With transition-state theory on r2SCAN+rVV10 (no better than guessing on published processes), we obtain for the initial uptake of ZrCl4 after the inhibitor (dimethylamino)trimethylsilane (100 Pa; a full layer wherever it stays) on bare (100) face of TiN vs. amorphous SiO2 with 4.1 OH per nm² (precursor gas at 10 Pa) (remark: this method missed its lab check on sticking probabilities; first steps on ideal surfaces, not a film's selectivity; one patch of a glass that a learned potential made; the slab has a lower form; this approach missed its lab check on selectivity; uptake on SiO2 may be too high; uptake on TiN(100) may be too high) a decimal log of the ratio of uptake rates on TiN(100) and on SiO2 at 150 °C of 12.6 and a decimal log of the ratio of uptake rates on TiN(100) and on SiO2 at 250 °C of 11.2.